Computed values

Within LAK on r2SCAN geometries, a Ga atom (bonded to 4 O; 2.53 Å from the defect) at interstitial H (charge -1; as a hydroxyl; nearest metals Ga at 2.5 Å, Zn at 2.5 Å, Ga at 2.5 Å, Ga at 2.7 Å and Ga at 2.8 Å) in amorphous Ga-Zn oxide (Ga:Zn = 2:1) (remark: such values missed their lab check; a learned potential made the glass; metals trap two of the electrons) is found to have a quadrupole coupling C_Q of ⁷¹Ga of 26.8 MHz.

A Ga atom (bonded to 4 O at 1.82 to 1.86 Å) in amorphous In-Ga oxide (In:Ga = 1:5) (defect-free, quenched sample 4) was studied in r²SCAN (remark: such values missed their lab check; a learned potential made the glass), where its quadrupole coupling C_Q of ⁷¹Ga equals 27.5 MHz and its field-gradient asymmetry η equals 0.37.

A Ga atom (bonded to 4 O and 1 H; to 4 O without the defect; 2.08 Å from the defect) at an O vacancy holding one H (charge -1; as H on metal; the missing O was bonded to 2 Ga and 2 Zn; nearest metals Zn at 1.6 Å, Ga at 1.8 Å, Ga at 2.1 Å, Zn at 2.2 Å and Ga at 3.2 Å) in amorphous Ga-Zn-O with Ga:Zn = 5:1 was studied in HSE06 on r2SCAN geometries (remark: such values missed their lab check; a learned potential made the glass; metals trap two of the electrons), where its quadrupole coupling C_Q of ⁷¹Ga equals 15.2 MHz.

A Ga atom (bonded to 5 O; 3.90 Å from the defect) at interstitial H (charge +1; as a hydroxyl; nearest metals Ga at 2.3 Å, Zn at 2.4 Å, Zn at 2.5 Å, Ga at 2.7 Å and Ga at 2.8 Å) in amorphous Ga-Zn-O with Ga:Zn = 1:1 was studied in r²SCAN (remark: such values missed their lab check; a learned potential made the glass), where its quadrupole coupling C_Q of ⁷¹Ga equals -13.9 MHz and its field-gradient asymmetry η equals 0.68.

A Ga atom (bonded to 4 O; 3.50 Å from the defect) at interstitial H (charge +1; as a hydroxyl; nearest metals Ga at 2.5 Å, In at 2.6 Å, In at 2.8 Å, In at 2.8 Å and In at 3.1 Å) in amorphous In-Ga-Zn-O (In:Ga:Zn = 2:3:1) was studied in r²SCAN (remark: such values missed their lab check; a learned potential made the glass), where its quadrupole coupling C_Q of ⁷¹Ga equals -17.0 MHz and its field-gradient asymmetry η equals 0.36.